First-principles data

- Si (silicon), complex formed by a fluorine interstitial and an oxygen interstitial, total spin moment of 0 μB in the +1 charge state and 1 μB in the 0 charge state: HSE06 (remark: one charge is never the lowest (negative U); from an extrapolated curve; such values missed their lab check) reorganization energy in charge state 0, from the optimized geometry of charge state +1 0.27 eV, HR factor, q = 0, starting at the q = +1 geometry 13
- the gas-phase dissociative electron attachment e⁻ + LaCl3(CO) → LaCl3⁻ + CO: ωB97M-V//ωB97X-D3(BJ) (remark: not checked against measurements) thermochemical threshold at 0 K -0.89 eV
- amorphous In-Ga-Zn-O (In:Ga:Zn = 1:2:1), O atom (bonded to 1 In and 2 Ga at 1.85 to 2.22 Å), non-defective cell, melt-quench realization 7: r2SCAN (remark: such values missed their lab check; a learned potential made the glass) ¹⁷O NMR quadrupolar coupling parameter C_Q 5.61 MHz, quadrupole asymmetry parameter η 0.54
- amorphous Ga2O3, Ga atom (with a share of the trapped electrons; neighbours O at 1.91, 1.93 and 1.95 Å; nearest metal Ga at 2.45 Å; 1.14 Å from the defect) at an O vacancy with one H 2.5 Å away (charge -1; as H on metal; the missing O was bonded to 3 Ga; the metals nearest to the vacant site are Ga at 1.1 Å, Ga at 1.6 Å, Ga at 2.5 Å, Ga at 3.1 Å and Ga at 3.4 Å): LAK on r2SCAN geometries (remark: such values missed their lab check; a learned potential made the glass; metals trap two of the electrons) ⁷¹Ga quadrupole coupling C_Q (eQV_zz/h) -17.1 MHz, quadrupole asymmetry parameter η 0.58
- amorphous SiO2 of ordinary density, built by bond switching, reaction Si-O + HCl → Si-Cl + H-O of one molecule with one Si-O bond, at one 1.61 Å bond picked as typical, with the attacked Si bonded to 4 O, and the leaving O to 2 Si at an angle of 146° to the bond, at the transition state: r2SCAN+rVV10 (remark: the glass is a bond-switching model; the attacked bond doesn't fully break) imaginary frequency (rest of the glass fixed) 99 1/cm, internuclear distance r between the attacked silicon and the leaving oxygen 1.79 angstrom, r(Si_attacked–Cl_molecule) 2.47 angstrom, distance between the Cl of the molecule and the transferred H 1.70 angstrom, distance between the leaving-group oxygen and the transferring hydrogen 1.06 angstrom
- bare Co(0001), surface Co atom (bonded to 9 Co, and to 2 C of the adsorbate; 0.2 Å above the adsorbate-free surface's top heavy atom; one of 2 alike) beside intact adsorbed benzotriazole, coverage 1.19 per nm²: RPBE ΔSCF on r2SCAN+rVV10 geometries (remark: its lab check passed, but had no case like this; about the mean of a spin-split line) binding energy offset of the cobalt 2p3/2 photoemission peak from the substrate's own peak -0.14 eV
- amorphous In-Ga-Zn oxide (In:Ga:Zn = 2:1:3), Ga atom (bonded to 4 O at 1.84 to 1.90 Å), defect-free, quenched sample 5: r2SCAN (remark: such values missed their lab check; a learned potential made the glass) ⁷¹Ga quadrupole coupling C_Q (eQV_zz/h) -12.3 MHz, quadrupole asymmetry parameter η 0.60
- rhombohedral LAO, complex formed by a nitrogen substitutional on oxygen and a silicon substitutional on aluminum, global-minimum configuration found for each charge state: HSE06 (remark: rough, as the host's stress is far from linear; not checked against measurements) pressure coefficient of ε(+4/+1) − EV -37 meV/GPa, pressure coefficient of the (+4/+1) transition level relative to the conduction band, as depth below the CBM 28 meV/GPa
- baddeleyite-type hafnia, complex formed by an aluminum substitutional on hafnium and an aluminum substitutional on hafnium, spin magnetic moments of 0 and 1 μB in charge states 0 and -1, respectively, metastable in charge state -1: HISS (remark: a lower electronic state was found; one charge is never the lowest (negative U); one vibration describes it poorly; the host also self-traps holes; such barriers missed their lab check, and real ones can be far lower) Eb,p (classical, CC diagram, q = -1 before capture) 0.22 eV
- free-standing wurtzite (P6_3mc) GaN(0001) slab with 6 cation layers, 2×2 slab, positive and negative faces covered with OH⁻ and H⁺, respectively, at 3 per 35 Å² each: r2SCAN+rVV10 (remark: not checked against measurements) ⟨M–O⟩ bond length of 3-coordinated O at the positive polar (P⁺) termination 1.99 angstrom, average net atomic charge (Bader) of oxygen with 3 cation neighbors at the polarization's positive face -1.30 e, ⟨M–O⟩ bond length of 4-coordinated O at the positive polar (P⁺) termination 2.06 angstrom, average net atomic charge (Bader) of oxygen with 4 cation neighbors at the polarization's positive face -1.32 e
- O vacancy near the Al₂O₃/Ga-terminated GaAs(001) interface, 5.9 Å into the amorphous Al2O3 from interface 2, the lower cation-terminated (001) face of GaAs against Al2O3, at a site bonded to 3 Al: TASK (remark: one site in one model; one charge is only metastable; includes a wider rearrangement of the stack; a lower structure may be missing; the same calculation in HSE06 missed its lab check) Et − Ev (+2/+1), GaAs 2.39 eV
- amorphous ternary oxide containing indium and gallium in a mole ratio of 1 to 1, O atom (bonded to 2 In and 1 Ga at 1.84 to 2.12 Å), non-defective cell, melt-quench realization 6: HSE06 on r2SCAN geometries (remark: such values missed their lab check; a learned potential made the glass) ¹⁷O NMR quadrupolar coupling parameter C_Q 5.55 MHz
- bare Cu(111), surface Cu atom (bonded to 9 Cu, and to N of the adsorbate; 0.3 Å above the adsorbate-free surface's top heavy atom; one of 3 alike) beside intact adsorbed Mo(NtBu)2(NMe2)2, coverage 0.67 per nm²: RPBE ΔSCF on r2SCAN+rVV10 geometries (remark: its lab check passed, but had no case like this) Cu 2p3/2 binding energy (referenced to the Fermi level, calibrated to one measured line) 932.68 eV, binding energy offset of the copper 2p3/2 photoemission peak from the substrate's own peak -0.13 eV
- GaAs (gallium arsenide), complex formed by an arsenic antisite on the gallium site and a boron substitutional on gallium, global-minimum configuration found for each charge state: r2SCAN relaxation volume in charge state 0 -11.3 Å3, lower bound over defect orientations of the formation energy change per unit tensile biaxial strain in the (001) plane, defect charge 0 15 meV/%, maximum dE_f/dε over defect orientations for biaxial tensile strain in the (001) plane, charge state 0 80 meV/%, lowest slope of formation energy vs. tensile strain among defect orientations, uniaxial stress along [110], charge 0 -50 meV/%, dE_f/dε for uniaxial stress ∥ [110] (ε > 0 in tension, q = 0, max. over orientations) 64 meV/%
- H at an interstitial site in amorphous In-Zn oxide (In:Zn = 5:1 at. ratio), simulation cell of 174 atoms, sample ID 5: DD-PBE0 + transition-state theory with r2SCAN prefactors (remark: a learned potential made the glass; the activation energy is too high, to judge by measurements) Arrhenius pre-exponential of the diffusivity as log10(D0 in cm²/s), q = +1, T = 100–400 °C -0.3
- Si₂CN₄ (silicon carbodiimide nitride) (Aea2, #41), manganese substitutional on silicon: DD-RSH-CAM (remark: less sure for a partly filled d or f shell; a charge may not be stable; the carriers may be the host's own; this method missed its lab check) (3+/2+) charge transition level above the VBM 0.23 eV, (3+/2+) charge transition level below the CBM 7.22 eV
- 2H-MoS2 (P63/mmc), N on S's site next to N on S's site, 2H polytype, at the measured lattice, charge 0, D3h symmetry, local vibrational mode: the highest of 4, mainly a stretch of N-N: HSE06 (remark: the structure may be metastable in r2SCAN) harmonic frequency ω 833 1/cm
- antipolar o-ZrO₂ (Pbca) with 6.25% of cation sites occupied by Mg and 12.5% by Ta, cell and ions relaxed to zero stress, single Zr₂₆Ta₄Mg₂O₆₄ SQS cell: PBEsol (remark: not checked against measurements) energy relative to the polar orthorhombic Pca2_1 phase -5.8 meV per formula unit
- H atom transfer from adsorbed CH₃CH(CH₃)NH₂ to the Al-terminated NiAl(100) surface, leaving CH₃CH(CH₃)NH*: rev-vdW-DF2 (remark: this method missed its lab check) energy barrier for the surface reaction from the adsorbed initial state 0.80 eV, transition-state energy referenced to the vapour-phase reactant -0.71 eV
- N on O's site near the interface of Al2O3 on GaN(0001), 1.1 Å into the amorphous Al2O3 from interface 1, the Ga face, (0001), of GaN against Al2O3, at a site bonded to 2 Al + 1 Ga: HISS (remark: one site in one model; the glass itself may hold the carrier; includes a wider rearrangement of the stack; not converged with the cell's size; the same calculation in HSE06 missed its lab check) Et − Ev (+4/+3), GaN 0.09 eV
- stibnite Sb2S3 (Pnma), K on Sb's site, on the 4c site with 6 S neighbours at a mean 2.84 Å: r2SCAN+rVV10 with HSE06 band edges (0/2−) charge transition level above the VBM 0.50 eV, (0/2−) charge transition level below the CBM 1.32 eV
- the aqueous oxidation of the Si-H bond of SiF3-H by H2O2, 3 further explicit waters, etchant at 1 mol/L, multistep oxidation: r2SCAN-D4/SMD//B3LYP-D4 (remark: this method missed its lab check; the change with temperature is unreliable) log10 of the per-bond transition state theory rate in s⁻¹ at 80 °C in 1 M etchant 8.0
- Al1 N2 Ti1 (I4₁/amd, #141), Cl at a vacancy trap on the N sublattice: PBEsol on rescaled r2SCAN geometries (remark: not checked against measurements; the small cell strains the interstitial, raising its energy) log10 of the vacancy-to-host-atom ratio at which half of the chlorine is trapped at 100 °C -81.4, log10 of the vacancy-to-host-atom ratio at which half of the chlorine is trapped at 400 °C -44.9, log10 of the vacancy-to-host-atom ratio at which half of the chlorine is trapped at 800 °C -28.0
- diamond (carbon), complex formed by sulfur at a substitutional site and a carbon self-interstitial, defect charge +2, C1 point symmetry: r2SCAN shortest C–C bond length at the defect 1.301 angstrom, total magnetic moment (spin contribution) 0 μB